Q: What does DFT-r2SCAN give for CsLi₄Pb₂Cl₁₃ (space group P-1, #2)?
A: The cell volume per atom is 25.5 A^3/atom.